Simulation summary

compound, space group, theory, remark, ΔHf [eV/atom], experimental value
K2AuF, R-3m, SevenNet-l3i5 (machine-learned potential), -, -1.4, -
C1 Hf2 Sb1, P63/mmc, LAK, -, -0.7, -
Ag1 Ga1 Mg1 S1 Se2, P1, HSE06, -, -0.9, -
Br4 Rb2 Se1, I4/mmm, r2SCAN+SOC, -, -1.3, -
Be1 Hg3 Se1 Te3, Pmm2, PBEsol, -, -0.2, -
Ag2 Sc1 Se6 Sr2 Y1, Cm, r2SCAN-L, doubtful: it includes the strain energy of another functional's geometry, -1.6, -
Ge1 Pb1 Si3, R3m, HSE06, doubtful: it includes the strain energy of another functional's geometry, 0.3, -
RbCdBiF6, P312, r2SCAN, -, -2.6, -
TaNbCo intermetallic, Fmmm, LDA, doubtful: it includes the strain energy of another functional's geometry, -0.2, -
Mg2CdNd, Fm-3m, r2SCAN, -, -0.2, -
As1 P1 Se4 Y6, C2/m, HSE06, -, -2.0, -
Pb2TiF8, C2/m, LDA, -, -3.2, -
calcium cadmium zinc oxide (CaCd2ZnO4), Imma, PBEsol, -, -1.6, -
TaMn4Rh intermetallic, F-43m, MS0, -, 0.0, -
C1 N2 Nb3 Ti1, Immm, MACE-MPA-0 (machine-learned potential), -, -0.9, -
hafnium zirconium carbide (Hf2Zr2C), P-3m1, PBEsol, -, -0.4, -
potassium nickel chloride (K2NiCl4), P4/mmm, PBEsol, -, -1.4, -
molybdenum tungsten oxide (MoWO6), P4/n, rev-vdW-DF2, -, -2.2, -
S1 Se3 Ta4 Zr4, I4mm, r2SCAN, doubtful: it includes the strain energy of another functional's geometry, -1.0, -
tantalum tungsten molybdenum nitride (Ta2W2MoN5), P3m1, MS-PBEl, -, -0.4, -
yttrium palladium telluride (Y2PdTe), R3m, OFR2, -, -1.1, -
CsKAuSb, Ama2, PBEsol, -, -0.5, -
CaMoO4, P4/nbm, PBEsol, -, -2.6, "CaMoO4 (I41/a): formation enthalpy = -1541.4 kJ/mol (single crystal, 298 K)"
platinum cobalt silicide (PtCoSi2), P21, rSCAN, doubtful: it includes the strain energy of another functional's geometry, -0.3, -